Simulation summary

| Compound | Symmetry | Method | Result |
|---|---|---|---|
| AgPt$_{3}$O$_{6}$ (silver platinum oxide) | Cmmm | r2SCAN | local magnetic moment on Ag 0.23 μ_B |
| intermetallic CaLa$_{2}$Rh$_{2}$ | P4/mbm | r2SCAN | imaginary dielectric function ε$_{2}$ (interband only) at 0.5 eV 45; imaginary dielectric function ε$_{2}$ (interband only) at 0.75 eV 41; imaginary dielectric function ε$_{2}$ (interband only) at 1 eV 34; imaginary dielectric function ε$_{2}$ (interband only) at 1.25 eV 36; imaginary dielectric function ε$_{2}$ (interband only) at 1.5 eV 33; imaginary dielectric function ε$_{2}$ (interband only) at 2 eV 19 |
| intermetallic Sc$_{5}$MgAu$_{4}$ | P4/mmm | r2SCAN | Sc 3d partial density of states at the Fermi level per eV per Sc atom 0.92; Au 5d partial density of states at the Fermi level per eV per Au atom 0.10 |
| Rb$_{2}$CoFeS$_{4}$ (rubidium cobalt iron sulfide) | Fddd | r2SCAN+rVV10 | cell volume per atom 25.5 Å^3/atom |
| C2H3N | P21/c | r2SCAN | r2SCAN band gap without spin-orbit coupling 7.06 eV |
| intermetallic La$_{2}$Mg$_{3}$Pd$_{2}$ | C2/m | r2SCAN | ⟨V$_{Bader}$⟩(La) 26.7 Å3; ⟨V$_{Bader}$⟩(Mg) 12.1 Å3; ⟨V$_{Bader}$⟩(Pd) 38.8 Å3 |
| intermetallic Ag$_{2}$Au$_{8}$Bi | C2/m | r2SCAN | imaginary dielectric function ε$_{2}$ (interband only) at 3 eV 9.9; imaginary dielectric function ε$_{2}$ (interband only) at 5 eV 4.9 |
| AgV$_{2}$F$_{12}$ (silver vanadium fluoride) | P$\bar{1}$ | r2SCAN+rVV10 | bandgap pressure coefficient α$_{P}$ -22.4 meV/GPa; calculated band gap volume deformation potential 0.48 eV; calculated dE_g^dir/d ln V 1.71 eV; d(log moment)/d(log volume) 0.03; K 21.6 GPa |
| SrLa$_{4}$Y$_{3}$Se$_{8}$ (strontium lanthanum yttrium selenide) | R$\bar{3}$m | r2SCAN+rVV10 | compression modulus 75 GPa |
| Y$_{2}$MgSi$_{2}$ (yttrium magnesium silicide) | P4/mbm | r2SCAN | volume-normalized absorption cross section of a small nanosphere in water (400–700 nm) 12 μm²/μm³; volume-normalized absorption cross section of a small nanosphere in water (700–1350 nm) 5.2 μm²/μm³ |
| Ca$_{3}$PtSn$_{3}$Ge$_{2}$ (calcium platinum tin germanide) | P$\bar{6}$2m | r2SCAN | formation energy -0.68 eV atom⁻¹ |
| La2Co2Br | P-6m2 | r2SCAN | intraband plasma frequency 1.98 eV; v$_{F}$,rms 2.70 ×10⁵ m/s; ρ$_{0}$ × λ 38.2 ×10⁻¹⁶ Ω m²; lowest Drude plasma frequency 0.94 eV; plasma frequency along the direction where it is highest 2.33 eV; resistivity scaling figure of merit ρλ for the best axis 29.1 ×10⁻¹⁶ Ω m² |